First-principles data

amorphous In-Ga-O with In:Ga = 1:5, O atom (bonded to 1 In and 2 Ga at 1.81 to 2.12 Å), pristine structure from quench run 4 / r²SCAN with semicore states (remark: such values missed their lab check; a learned potential made the glass) / C_Q(¹⁷O): 5.81 MHz
amorphous In-Ga-Zn oxide (In:Ga:Zn = 2:1:3), O atom (bonded to 4 Zn; 3.64 Å from the defect) at interstitial H (charge -1; as a hydroxyl; nearest metals In at 2.5 Å, In at 2.5 Å, Zn at 2.9 Å, In at 2.9 Å and Zn at 3.0 Å) / HSE06 on r²SCAN geometries (remark: such values missed their lab check; a learned potential made the glass; metals trap two of the electrons, and in HSE06 such forms are almost never as stable as charge +1; includes a lasting rearrangement of the glass) / C_Q(¹⁷O): 2.80 MHz
amorphous In-Ga-Zn oxide (In:Ga:Zn = 2:3:1), O atom (bonded to 2 In and 1 Ga; 2.77 Å from the defect) at an O vacancy holding one H (charge +1; as H on metal; the missing O was bonded to 2 In, 1 Ga and 1 Zn; nearest metals Ga at 2.1 Å, In at 2.2 Å, Zn at 2.3 Å, In at 2.9 Å and Ga at 3.5 Å) / HSE06 on r²SCAN geometries (remark: such values missed their lab check; a learned potential made the glass) / C_Q(¹⁷O): 5.56 MHz
amorphous In-Zn-O with In:Zn = 2:1, O atom (bonded to 2 In and 2 Zn; 3.78 Å from the defect) at interstitial H (charge +1; as a hydroxyl; nearest metals In at 2.6 Å, In at 2.6 Å, In at 2.7 Å, Zn at 2.8 Å and Zn at 2.9 Å) / LAK on r²SCAN geometries (remark: such values missed their lab check; a learned potential made the glass) / C_Q(¹⁷O): 2.70 MHz
a-In–Ga–Zn–O with cation ratio In:Ga:Zn = 1:4:1, O atom (bonded to 1 In, 1 Ga and 1 Zn; 3.86 Å from the defect) at an O vacancy holding one H (charge +1; as H on metal; the missing O was bonded to 1 In and 2 Ga; nearest metals Ga at 2.0 Å, In at 2.1 Å, Ga at 2.2 Å, Ga at 3.1 Å and In at 3.6 Å) / r2SCAN (remark: such values missed their lab check; a learned potential made the glass) / C_Q(¹⁷O): 5.04 MHz / quadrupolar asymmetry parameter ηQ: 0.66
amorphous In-Ga-O with In:Ga = 2:1, O atom (bonded to 3 In and 1 Ga; 2.49 Å from the defect) at an O vacancy (charge +2; the missing O was bonded to 4 In; nearest metals In at 1.8 Å, In at 2.3 Å, In at 2.5 Å, In at 2.8 Å and Ga at 3.5 Å) / LAK on r²SCAN geometries (remark: such values missed their lab check; a learned potential made the glass; includes a lasting rearrangement of the glass) / C_Q(¹⁷O): 3.07 MHz
amorphous Ga-Zn oxide (Ga:Zn = 2:1), O atom (bonded to 1 Ga and 2 Zn; to 2 Ga and 2 Zn without the defect; 2.16 Å from the defect) at an O vacancy holding one H (charge +1; as H on metal; the missing O was bonded to 2 Ga and 2 Zn; nearest metals Ga at 2.2 Å, Zn at 2.4 Å, Ga at 2.4 Å, Zn at 2.6 Å and Ga at 3.5 Å) / r2SCAN (remark: such values missed their lab check; a learned potential made the glass) / C_Q(¹⁷O): -4.32 MHz / quadrupolar asymmetry parameter ηQ: 0.85